Calculated properties

When the reaction O-H* + MoCp2H2 → O-MoH(C5H5)2* + H2 (MoCp2H2 = bis(cyclopentadienyl)dihydridomolybdenum) on non-crystalline HfO₂ with 6.7 surface OH groups per square nanometer (1.19 nm² cell) is calculated with HSE06-D3(BJ)//r2SCAN+rVV10 (remark: r2SCAN+rVV10 missed its lab check on barriers; one patch of a glass that a learned potential made), the activation barrier (from the adsorbed state) is 2.40 eV and the transition-state energy (relative to the separated reactants) is 0.79 eV.

We ran transition-state theory on optB88-vdW//r2SCAN+rVV10 on tetrakis(dimethylamido)hafnium adsorbed on a full inhibitor layer of butanethiol (bound by BuSH → C4H9S* + ½ H2; 5.9 per nm²), less one molecule per cell, on bare Cu(100) (1.01 nm² cell, gas at 10 Pa) (remark: not checked against measurements; the reference layer relaxed to a lower form; with estimated vibrations) and found that its log10 of the equilibrium fractional coverage by the intact molecule, ignoring reactions (250 °C) is -7.0.

We ran transition-state theory on optB88-vdW//r2SCAN+rVV10 on the reaction MoOCl4 → MoCl4* + O* on bare Ru(10-10) (0.92 nm² cell, gas at 10 Pa) (remark: r2SCAN+rVV10 missed its lab check on sticking probabilities; a bond of the adsorbed molecule is much longer than in the gas; a higher saddle may lie on the way; its electronic state is in doubt; r2SCAN+rVV10's magnetism here may be an artefact; with estimated vibrations) and found that its log10 of the rate constant of the reaction from the adsorbed state in s⁻¹ (250 °C) is 7.2.

We ran r2SCAN+rVV10 on the reaction Mo(NMe2)3* + H2 → MoH(NMe2)2* + HNMe2 (with further changes of bonds) on hydroxylated monoclinic ZrO2(-111), with 4.5 bridging OH per nm², carrying the product of O-H* + Mo(NMe2)4 → O-Mo(NMe2)3* + HNMe2 (1.33 nm² cell) (remark: other bonds change too; the precursor's own reaction is doubtful) and found that its length of the new Mo-H bond in the product is 1.78 Å.